compound	symmetry	case	method	result
rhombohedral CaS2C2O6F6	R-3	-1.2% (0001) biaxial strain	evGW@r2SCAN	calculated band gap 11.26 eV
tetragonal La3Cr2N6	I4/mmm	spins antiparallel between neighbouring (110) planes	PBEsol	density of states within about 0.4 eV of the Fermi level 0.608 states/eV per atom; largest spin moment on one atom 0.219 μB; energy relative to the ferromagnetic start 0.42 meV per Cr atom